O vacancy near the interface of SiO2 on Si(001) under 1.5% biaxial tension, 0.3 Å on the Si side of interface 1, site bonded to 2 Si atoms
functional: HISS
remark: one site in one model; shallow levels aren't counted
stable defect charge state q from VBM to CBM of Si: 0.00 e